Simulation summary

amorphous In-Ga-Zn oxide (In:Ga:Zn = 2:1:2), H atom (neighbours Zn at 1.61 Å (which has 3 O), Ga at 1.84 Å (3 O); nearest O at 2.48 and 2.54 Å) at an O vacancy holding one H (charge -1; as H on metal; the missing O was bonded to 1 In, 1 Ga and 1 Zn; nearest metals Ga at 1.5 Å, Zn at 1.9 Å, In at 2.0 Å, Zn at 3.4 Å and Zn at 3.7 Å) | DFT-r2SCAN (remark: such values missed their lab check, which had only other elements; a learned potential made the glass; it may ionize in a larger cell; metals trap two of the electrons, and in HSE06 such forms are almost never as stable as charge +1) | ²H quadrupole coupling C_Q (eQV_zz/h) 0.062 MHz | quadrupolar asymmetry 0.41
amorphous Ga-Zn-O with Ga:Zn = 1:1, H atom (of a hydroxyl; nearest O at 0.983 and 1.71 Å; its O has Ga at 1.86 Å (which has 5 O), Zn at 1.94 Å (4 O)) at interstitial H (charge -1; as a hydroxyl; nearest metals Zn at 2.4 Å, Ga at 2.5 Å, Ga at 2.6 Å, Zn at 2.7 Å and Ga at 3.0 Å) | DFT-r2SCAN (remark: such values missed their lab check, which had only other elements; a learned potential made the glass; metals trap two of the electrons; includes a lasting rearrangement of the glass) | ²H quadrupole coupling C_Q (eQV_zz/h) 0.231 MHz | quadrupolar asymmetry 0.06
In-Ga-Zn oxide (amorphous, 2:3:1 metal atomic ratio), H atom (neighbours Ga at 1.62 Å (which has 4 O), In at 2.27 Å (5 O); nearest O at 2.55 and 2.62 Å) at an O vacancy holding one H (charge -1; as H on metal; the missing O was bonded to 2 In and 2 Ga; nearest metals Ga at 1.8 Å, In at 2.4 Å, Ga at 2.5 Å, In at 3.1 Å and In at 3.3 Å) | HSE06 on r2SCAN geometries (remark: such values missed their lab check, which had only other elements; a learned potential made the glass; it may ionize in a larger cell; metals trap two of the electrons, and in HSE06 such forms are almost never as stable as charge +1) | ²H quadrupole coupling C_Q (eQV_zz/h) 0.064 MHz | quadrupolar asymmetry 0.18
amorphous Ga-Zn oxide (Ga:Zn = 1:2), H atom (neighbours Zn at 1.60 Å (which has 3 O), Zn at 1.76 Å (4 O); nearest O at 2.47 and 2.49 Å) at an O vacancy holding one H (charge -1; as H on metal; the missing O was bonded to 1 Ga and 2 Zn; nearest metals Zn at 1.3 Å, Zn at 2.0 Å, Ga at 2.7 Å, Ga at 3.2 Å and Ga at 3.4 Å) | DFT-r2SCAN (remark: such values missed their lab check, which had only other elements; a learned potential made the glass; metals trap two of the electrons, and in HSE06 such forms are almost never as stable as charge +1) | ²H quadrupole coupling C_Q (eQV_zz/h) 0.051 MHz | quadrupolar asymmetry 0.86
amorphous In-Ga-Zn oxide (In:Ga:Zn = 5:1:3), H atom (neighbours Ga at 1.63 Å (which has 4 O), Zn at 1.72 Å (4 O); nearest O at 2.42 and 2.45 Å) at an O vacancy holding two H (charge 0; as two H on metals; the missing O was bonded to 2 In, 1 Ga and 1 Zn; nearest metals Zn at 2.1 Å, Ga at 2.1 Å, In at 2.2 Å, In at 2.3 Å and In at 3.4 Å) | HSE06 on r2SCAN geometries (remark: such values missed their lab check, which had only other elements; a learned potential made the glass) | ²H quadrupole coupling C_Q (eQV_zz/h) 0.078 MHz | quadrupolar asymmetry 0.29
amorphous In-Zn-O with In:Zn = 1:3, H atom (of a hydroxyl; nearest O at 0.972 and 2.00 Å; its O has Zn at 2.06 Å (which has 4 O), Zn at 2.07 Å (4 O), Zn at 2.12 Å (4 O)) at interstitial H (charge +1; as a hydroxyl; nearest metals Zn at 2.3 Å, Zn at 2.4 Å, Zn at 2.5 Å, Zn at 2.8 Å and In at 3.3 Å) | LAK on r2SCAN geometries (remark: such values missed their lab check, which had only other elements; a learned potential made the glass; includes a lasting rearrangement of the glass) | ²H quadrupole coupling C_Q (eQV_zz/h) 0.281 MHz | quadrupolar asymmetry 0.06
In-Ga-Zn oxide (amorphous, 5:1:6 metal atomic ratio), H atom (neighbours Ga at 1.82 Å (which has 3 O), In at 1.88 Å (4 O); nearest O at 2.58 and 2.60 Å) at an O vacancy holding one H (charge -1; as H on metal; the missing O was bonded to 2 In and 1 Ga; nearest metals Ga at 1.6 Å, In at 1.7 Å, In at 2.4 Å, Zn at 3.3 Å and Zn at 3.7 Å) | HSE06 on r2SCAN geometries (remark: such values missed their lab check, which had only other elements; a learned potential made the glass; it may ionize in a larger cell; metals trap two of the electrons, and in HSE06 such forms are almost never as stable as charge +1) | ²H quadrupole coupling C_Q (eQV_zz/h) 0.055 MHz | quadrupolar asymmetry 0.30
a-InGaZnO₄ obtained at a quenching rate of 270 K ps⁻¹, H atom (of a hydroxyl; nearest O at 0.984 and 2.70 Å; its O has Zn at 2.04 Å (which has 5 O), Zn at 2.06 Å (4 O), In at 2.21 Å (5 O); H at 1.61 Å) at two interstitial H from a split H2 (charge 0; as one H on metal and a hydroxyl; the metals nearest to either H are Zn at 1.7 Å, In at 2.1 Å, Zn at 2.5 Å, Zn at 2.5 Å and In at 2.7 Å) | LAK on r2SCAN geometries (remark: such values missed their lab check, which had only other elements; a learned potential made the glass) | ²H quadrupole coupling C_Q (eQV_zz/h) 0.241 MHz | quadrupolar asymmetry 0.04
In-Ga-Zn oxide (amorphous, 1:3:2 metal atomic ratio), H atom (neighbours Ga at 1.55 Å (which has 3 O); nearest O at 2.49 and 2.52 Å) at an O vacancy with one H 3.9 Å away (charge -1; as H on metal; the missing O was bonded to 2 Ga and 1 Zn; the metals nearest to the vacant site are Zn at 1.2 Å, Ga at 1.8 Å, Ga at 2.2 Å, Zn at 3.1 Å and Zn at 3.6 Å) | DFT-r2SCAN (remark: such values missed their lab check, which had only other elements; a learned potential made the glass; metals trap two of the electrons, and in HSE06 such forms are almost never as stable as charge +1; includes a lasting rearrangement of the glass) | ²H quadrupole coupling C_Q (eQV_zz/h) 0.076 MHz | quadrupolar asymmetry 0.09
In-Ga-Zn oxide (amorphous, 2:1:3 metal atomic ratio), H atom (of a hydroxyl; nearest O at 0.987 and 1.84 Å; its O has Ga at 2.02 Å (which has 6 O), Zn at 2.08 Å (4 O)) at interstitial H (charge +1; as a hydroxyl; nearest metals Zn at 2.3 Å, Ga at 2.5 Å, Ga at 2.6 Å, In at 2.6 Å and In at 2.9 Å) | DFT-r2SCAN (remark: such values missed their lab check, which had only other elements; a learned potential made the glass) | ²H quadrupole coupling C_Q (eQV_zz/h) 0.226 MHz | quadrupolar asymmetry 0.03
amorphous In-Ga-O with In:Ga = 1:1, H atom (neighbours Ga at 1.56 Å (which has 3 O); nearest O at 2.77 and 2.84 Å) at an O vacancy holding one H (charge -1; as H on metal; the missing O was bonded to 1 In and 2 Ga; nearest metals Ga at 2.0 Å, Ga at 2.2 Å, In at 2.3 Å, In at 2.8 Å and In at 3.5 Å) | HSE06 on r2SCAN geometries (remark: such values missed their lab check, which had only other elements; a learned potential made the glass; metals trap two of the electrons, and in HSE06 such forms are almost never as stable as charge +1; includes a lasting rearrangement of the glass) | ²H quadrupole coupling C_Q (eQV_zz/h) 0.076 MHz | quadrupolar asymmetry 0.10
In-Ga-Zn oxide (amorphous, 1:1:2 metal atomic ratio), H atom (neighbours Zn at 1.60 Å (which has 3 O), Zn at 1.91 Å (5 O); nearest O at 2.60 and 2.63 Å) at interstitial H (charge -1; as H on metal; nearest metals Zn at 1.6 Å, Zn at 1.9 Å, Ga at 2.5 Å, Zn at 2.6 Å and Ga at 3.0 Å) | HSE06 on r2SCAN geometries (remark: such values missed their lab check, which had only other elements; a learned potential made the glass; usually not the lowest form at this charge) | ²H quadrupole coupling C_Q (eQV_zz/h) 0.059 MHz | quadrupolar asymmetry 0.40
In-Ga-Zn oxide (amorphous, 3:2:1 metal atomic ratio), H atom (neighbours Ga at 1.68 Å (which has 3 O), In at 1.92 Å (5 O); nearest O at 2.46 and 2.74 Å; H at 2.17 Å) at an O vacancy holding two H (charge 0; as two H on metals; the missing O was bonded to 2 In and 2 Ga; nearest metals Ga at 1.6 Å, Ga at 1.9 Å, In at 2.9 Å, In at 3.4 Å and In at 3.5 Å) | LAK on r2SCAN geometries (remark: such values missed their lab check, which had only other elements; a learned potential made the glass; includes a lasting rearrangement of the glass) | ²H quadrupole coupling C_Q (eQV_zz/h) 0.066 MHz | quadrupolar asymmetry 0.29
In-Ga-Zn oxide (amorphous, 1:4:1 metal atomic ratio), H atom (of a hydroxyl; nearest O at 0.974 and 2.11 Å; its O has Ga at 2.02 Å (which has 5 O), Zn at 2.04 Å (3 O), In at 2.29 Å (6 O)) at interstitial H (charge -1; as a hydroxyl; nearest metals Zn at 2.3 Å, Ga at 2.3 Å, In at 2.5 Å, Ga at 2.8 Å and Ga at 3.0 Å) | DFT-r2SCAN (remark: such values missed their lab check, which had only other elements; a learned potential made the glass; metals trap two of the electrons, and in HSE06 such forms are almost never as stable as charge +1) | ²H quadrupole coupling C_Q (eQV_zz/h) 0.273 MHz | quadrupolar asymmetry 0.03
amorphous In-Ga-Zn oxide (In:Ga:Zn = 1:3:6), H atom (neighbours Zn at 1.62 Å (which has 3 O), Zn at 1.67 Å (3 O); nearest O at 2.63 and 2.64 Å) at an O vacancy holding one H (charge -1; as H on metal; the missing O was bonded to 1 Ga and 3 Zn; nearest metals Zn at 1.7 Å, Ga at 1.8 Å, Zn at 2.1 Å, Zn at 2.1 Å and Ga at 3.4 Å) | LAK on r2SCAN geometries (remark: such values missed their lab check, which had only other elements; a learned potential made the glass; it may ionize in a larger cell; metals trap two of the electrons, and in HSE06 such forms are almost never as stable as charge +1) | ²H quadrupole coupling C_Q (eQV_zz/h) 0.066 MHz | quadrupolar asymmetry 0.59
amorphous In-Ga-O with In:Ga = 2:1, H atom (neighbours Ga at 1.61 Å (which has 3 O), Ga at 1.83 Å (4 O); nearest O at 2.50 and 2.50 Å) at an O vacancy holding two H (charge +2; as one H on metal and a hydroxyl; the missing O was bonded to 2 In and 2 Ga; nearest metals Ga at 1.8 Å, Ga at 1.9 Å, In at 2.7 Å, In at 3.2 Å and Ga at 3.5 Å) | HSE06 on r2SCAN geometries (remark: such values missed their lab check, which had only other elements; a learned potential made the glass; includes a lasting rearrangement of the glass) | ²H quadrupole coupling C_Q (eQV_zz/h) 0.081 MHz | quadrupolar asymmetry 0.35